First-principles data

DFT-PBEsol gives CaNi₂B₂ (space group C2/c) a D(E) averaged from about 0.2 eV below to about 0.2 eV above E_F of 0.260 states/eV per atom, a VRH shear modulus G of 69.98 GPa, an E_VRH of 180.7 GPa, a VRH Poisson's ratio of 0.291, an isotropic aggregate V_P of 6.902 km/s and a shear sound speed (polycrystalline) of 3.745 km/s. hybrid DFT (HSE06) gives SrZnSn (space group P63/mmc) a D(E) averaged from about 0.2 eV below to about 0.2 eV above E_F of 0.179 states/eV per atom. vdW-DF3-opt2 gives Nb₂AlC (space group R3m) (lattice parameters set to Nb₂GaC values) a D(E) averaged from about 0.2 eV below to about 0.2 eV above E_F of 0.389 states/eV per atom and a Fermi velocity averaged over the Fermi surface of 4.797 10⁵ m/s. AM05 predicts that Sc₂MoZn₅ (space group I4mm) has a D(E) averaged from about 0.2 eV below to about 0.2 eV above E_F of 0.760 states/eV per atom. r²SCAN+SOC predicts that AgAl5 (space group P4/mmm) has a D(E) averaged from about 0.2 eV below to about 0.2 eV above E_F of 0.343 states/eV per atom. DFT-PBEsol gives Ti₆In₂N (space group P-3m1) (lattice parameters set to Ti₆Al₂N values) a D(E) averaged from about 0.2 eV below to about 0.2 eV above E_F of 1.129 states/eV per atom. rVV10 gives IrGe₂ (space group P6/mmm) a D(E) averaged from about 0.2 eV below to about 0.2 eV above E_F of 0.842 states/eV per atom. DFT (r2SCAN) gives HfTiMoCu (space group P4mm) (lattice parameters set to HfTiMoPd values) a D(E) averaged from about 0.2 eV below to about 0.2 eV above E_F of 0.905 states/eV per atom and a Fermi velocity averaged over the Fermi surface of 3.601 10⁵ m/s. DFT (r2SCAN) predicts that RePt₅ (space group Cmmm) has a D(E) averaged from about 0.2 eV below to about 0.2 eV above E_F of 1.013 states/eV per atom. DFT (LDA) predicts that In₃BP₄ (space group Pmm2) (lattice parameters set to Ga₃BP₄ values) has a D(E) averaged from about 0.2 eV below to about 0.2 eV above E_F of 0.057 states/eV per atom. DFT-PBEsol predicts that V₂Pd (space group P4/nmm) has a D(E) averaged from about 0.2 eV below to about 0.2 eV above E_F of 0.889 states/eV per atom, a VRH shear modulus G of 56.27 GPa, an E_VRH of 154.4 GPa, a C11 of 279.5 GPa, a C12 of 158.8 GPa and a C13 of 169.2 GPa. DFT-PBEsol gives YRh₃Al₂ (space group P6/mmm) (lattice parameters set to YCu₃Al₂ values) a D(E) averaged from about 0.2 eV below to about 0.2 eV above E_F of 0.612 states/eV per atom, a directionally averaged bare plasma frequency of 5.327 eV, a bare in-plane plasma frequency ω_p,ab of 3.997 eV, a c-axis Drude plasma frequency of 7.292 eV, a directionally averaged resistivity–mean free path product of 9.522 10⁻¹⁶ Ω m² and a resistivity–mean free path product in the basal plane of 13.73 10⁻¹⁶ Ω m². hybrid DFT (HSE06) gives Pd₅AlGe (space group P4/mmm) a D(E) averaged from about 0.2 eV below to about 0.2 eV above E_F of 0.224 states/eV per atom. DFT-PBEsol predicts that SrBi2S6 (space group P-31m) has a D(E) averaged from about 0.2 eV below to about 0.2 eV above E_F of 0.449 states/eV per atom. r²SCAN+SOC predicts that LiCu2BiS4 (space group I-42m) (+1.5% biaxial strain in the (001) plane) has a D(E) averaged from about 0.2 eV below to about 0.2 eV above E_F of 0.411 states/eV per atom, a strain-induced change in total energy of 1.275 meV/atom and a mean in-plane stress (negative in compression) of 0.759 GPa. AM05 predicts that VCrPt₄ (space group Pmmm) has a D(E) averaged from about 0.2 eV below to about 0.2 eV above E_F of 0.860 states/eV per atom, a DOS spin polarization near E_F of 16.21 % and a maximum site-projected spin moment of 1.625 μ_B.